Computed values

A neutral missing Ga atom (site 1 of 4) in Ga2AlNP2 (space group Cm, No. 8) (36-atom supercell, referenced to the pure elements) was studied in r²SCAN, where its defect formation energy equals 0.89 eV. MnFe3Pt4Ni8 (space group Pmm2, No. 25) was studied in HSE06, where its density of states within about 0.4 eV of the Fermi energy equals 0.215 states/eV per atom, its DOS spin polarization near E_F equals -3.13 % and its highest spin magnetic moment among all atomic sites equals 3.995 Bohr magnetons. Within HSE06, a neutral missing Sn atom in Ti6PdSn (space group Pm-3, No. 200) (32-atom supercell, referenced to the pure elements) (remark: doubtful: it includes the strain energy of another functional's geometry) is found to have a defect formation energy of 4.38 eV. Within PBEsol, a (100)-oriented surface of Al3AsSb2 (space group I-4m2, No. 119) (film thickness 10.6 Å) is found to have a theoretical band gap of 0.39 eV. Within HSE06, a (101)-oriented surface of tetragonal AgTaO3 (film thickness 4.8 Å) (remark: doubtful: the cells may differ in a second way, such as a distortion that only some of them made, so their differences needn't come from the stated change) is found to have an electron affinity χ of 3.34 eV. Within r²SCAN, HfPd5Al (space group P4/mmm, No. 123) is found to have a unit-cell parameter a of 4.009 angstrom and a length of lattice vector c of 6.922 angstrom. In4GaAs4Sb (space group Imm2) was studied in SevenNet-l3i5 (machine-learned potential), where its wavenumber of the lowest-lying optical phonon at the Brillouin zone centre (negative if imaginary) equals 34.15 cm-1. The (010) surface of SrN6 (space group Fddd) (8.6 Å film) was studied in PET-OMat-S (machine-learned potential), where its γ_surf equals 0.29 J/m^2. Within LDA, a (110)-oriented surface of ScZrRuAg (space group P4mm, No. 99) (film thickness 9.0 Å) is found to have a density of states within about 0.2 eV of the Fermi energy of 0.736 states/eV per atom. Neutral antisite Zn on the Mg sublattice in MgZnGa4O8 (space group R3m, No. 160) (56-atom supercell, referenced to the pure elements) was studied in LDA (remark: doubtful: it includes the strain energy of another functional's geometry), where its defect formation energy equals 2.81 eV. Ac4Cu3AgO4SeS3 (space group Cm, No. 8) was studied in MACE-MPA-0 (machine-learned potential), where its formation enthalpy equals -2.07 eV atom⁻¹. Within AM05, a substitutional Ir impurity at the Ga site in B1 GaN (1 in every 27 substituted) (remark: doubtful: it includes the strain energy of another functional's geometry) is found to have a substitutional energy of 2.36 eV. Within PET-OMat-S (machine-learned potential), Fe5Ni3Ir3Ga (space group C2, No. 5) is found to have a S-wave velocity of the polycrystalline material of 2.812 km s⁻¹ and an elastic Debye temperature θ_D of 404.3 K. Neutral Cu in an interstitial position in Sr2MnGaO5 (space group Ima2, No. 46) (supercell size: 36 atoms) was studied in optPBE-vdW, where its density of states within about 0.4 eV of the Fermi energy equals 0.067 states/eV per atom, its DOS spin polarization near E_F equals 31.73 %, its net spin magnetization integrated over the cell equals 17 Bohr magnetons and its highest spin magnetic moment among all atomic sites equals 3.772 Bohr magnetons. Within r²SCAN, Cs3KTa3BiO12 (space group R-3m, No. 166) (remark: doubtful: the gap is so narrow that the bands may be crossed or inverted) is found to have a theoretical band gap of 0.14 eV. The (100) surface of AgInS2 (space group Pmn21) (10.3 Å film) was studied in PBEsol+D3(BJ), where its ionisation energy equals 5.55 eV.